Computed values

[r²SCAN on HSE06 geometries] C-type yttrium oxide, vacancy-hafnium pair (V_Y–Hf_Y), charge -1, spin 1/2, on the Y site with 6 O at a mean 2.28 Å and the Y site with 6 O at a mean 2.28 Å, about C1 symmetry, nucleus: O with 4 Y at 2.27 to 2.37 Å, 2.76 Å from the atom with the most spin (remark: this charge is never the stable one; in a test radical the isotropic part was over 25% off the all-electron value): ¹⁷O isotropic hyperfine coupling constant = -9.75 MHz, A_dip(¹⁷O) (A∥ = A_iso + 2A_dip) = -10.8 MHz